| Compound | Space group | System | Method | Remark | Result |
|---|---|---|---|---|---|
| alpha-quartz SiO<sub>2</sub> | P3<sub>2</sub>21 | Cr<sub>Si</sub>, charge -1, spin 3/2, about C2 symmetry, nucleus: Si with 4 O at 1.58 to 1.63 Å, 3.16 Å from the atom with the most spin, mean of 2 alike | HSE06 | the isotropic part lacks core polarization | ²⁹Si principal hyperfine coupling constant (smallest in magnitude) -6.04 MHz; middle principal silicon-29 HFC value by magnitude -6.78 MHz; largest-magnitude principal value of the ²⁹Si hyperfine tensor -9.02 MHz |
| amorphous InGaZnO4 | - | O atom (bonded to 2 Ga and 1 Zn; to 1 In, 2 Ga and 1 Zn without the defect; 3.20 Å from the defect) at an O vacancy (charge 0; the missing O was bonded to 1 In, 1 Ga and 2 Zn; nearest metals Ga at 1.8 Å, In at 2.3 Å, Zn at 2.5 Å, Zn at 2.5 Å and Zn at 3.2 Å) | r2SCAN | not checked against measurements; a learned potential made the glass; with the core hole its sign may differ | initial-state ΔBE(O 1s) vs. the O mean in the defect-free film 0.12 eV; initial-state chemical shift of the O 1s XPS binding energy from the same atom's defect-free value -0.30 eV |